First-principles data

HSE06@PBE gives Ca2SrF6 (10-10) [P-3m1, #164] (10.2 Å film) a computed lowest direct bandgap of 7.917 eV. HSE03 gives CdPbSSe (11-20) [R3m, #160] (6.1 Å film) a computed lowest direct bandgap of 2.646 eV. DFT-LDA gives a sheet of 3R-MoS2 [R3m] (2 layers) a computed lowest direct bandgap of 1.624 eV. Measurements on GaP0.5As0.5 (alloy, F-43m) find a smallest direct gap of 2.04 eV (polycrystal, 1e+17 carriers per cm³, 300 K, electroreflectance). DFT-LDA gives CuPt-ordered GaP0.5As0.5 (11-20) (7.8 Å film) a computed lowest direct bandgap of 1.613 eV.